At the r2SCAN+rVV10 level, monoclinic C20S2F14 (C2/m) shows a nearest neighbours (C–F) of 1.33 Å, a nearest neighbours (C–C) of 1.38 Å and a nearest neighbours (C–S) of 1.73 Å. At the r2SCAN+U level, LuCr4Am3O12 (Pm) shows a nearest neighbours (Cr–O) of 1.96 Å, a nearest neighbours (Lu–O) of 2.19 Å and a nearest neighbours (Am–O) of 2.31 Å. At the r2SCAN meta-GGA level, orthorhombic PtAuGa (Imm2) shows a nearest neighbours (Pt–Ga) of 2.47 Å and a nearest neighbours (Au–Ga) of 2.52 Å. At the r2SCAN meta-GGA level, tetragonal Au3In (I4/mmm) shows a nearest neighbours (Au–Au) of 2.93 Å and a nearest neighbours (Au–In) of 2.93 Å.